SrAl2Sb2O7(10-14) slab (R32); r²SCAN+rVV10; E_surf 1.1 J m-2
ordered Ga0.5Al0.5I2(102) slab (Pnna); r²SCAN; E_surf 0.0 J m-2
La4O (Pm-3m), (221) surface; r²SCAN+rVV10; E_surf 1.0 J m-2
Sc3Zr2N4(10-1) slab (C2/m); r²SCAN; E_surf 1.9 J m-2